Calculated properties

GaN, vacancy–Sn defect pair (VGa–SnGa), defect charge -1, electron spin 1/2, point symmetry ~C1; PBEsol on HSE06 geometries; spin population summed over all Ga atoms 0.01 electrons; spin population summed over all N atoms 0.99 electrons; spin population summed over all Sn atoms 0.00 electrons
monoclinic InGaZnO₄ (P2/m, No. 10), antisite Zn on the In sublattice (ZnIn), Ga and Zn ordered in rows, charge 0, spin 1/2, on the In site with 6 O at a mean 2.19 Å, about C2h symmetry; hybrid DFT (HSE06); spin population summed over all Ga atoms 0.00 electrons; spin population summed over all In atoms -0.01 electrons; spin population summed over all O atoms 0.90 electrons; spin population summed over all Zn atoms 0.12 electrons
β-Ga₂O₃ (C2/m, No. 12), vacant Ga site (VGa), S = 1/2 center of charge 0 and roughly C1 symmetry, on the Ga site coordinated by 4 O at 1.84 Å on average; DD-PBE0 on HSE06 geometries (remark: this charge is never the stable one); spin population summed over all Ga atoms 0.00 electrons; spin population summed over all O atoms 1.00 electrons